First-principles data

The (111) surface of Rh3Sn (Pm-3m) (4.5 Å film) was studied in DFT-PBEsol, where its E_surf equals 1.7 J m-2.
V_Mo⁰ (site 2 of 2) in Mo4TaTi (Cmmm) (pure-element reservoirs, 36-atom supercell) was studied in r2SCAN+SOC (remark: doubtful: it includes the strain energy of another functional's geometry), where its formation enthalpy equals 3.8 eV.
the ScLaP (100) surface (I4/mmm) (6.3 Å thick film) was studied in DFT-PBEsol, where its electronic DOS in a window of about ±0.2 eV centered on the Fermi energy equals 1.198 states/eV per atom.
Within HISS, V_Ca⁰ in ZnCaBaS3 (Cmcm) (periodic cell with 36 atoms) is found to have a calculated largest energy gap near the Fermi level of 3.002 eV and a maximum atom-resolved spin moment of 0.289 μ_B.
the Sc2SbSe (11-20) surface (P-6m2) (5.9 Å thick film) was studied in DFT (LDA) (remark: doubtful: it includes the strain energy of another functional's geometry), where its E_surf equals 1.2 J m-2.
Nb_Sc (16-fold site) in Pt7Sc3Si4 (P-1) (substituted fraction x = 1/6) was studied in MACE-MPA-0 (machine-learned potential), where its energy of substitution equals 1.9 eV.
The (110) surface of TiSiC2 (Pmc21) (11.4 Å film) was studied in hybrid DFT (HSE06), where its average nearest-neighbour interatomic distance equals 1.870 Å, its film thickness (nucleus to nucleus) equals 9.547 Å and its shortest interatomic distance equals 1.745 Å.
AlB3P3As (Pm) was studied in hybrid DFT (HSE06), where its calculated largest energy gap near the Fermi level equals 0.979 eV and its calculated HOMO-LUMO energy gap ΔE_HL equals 0.979 eV.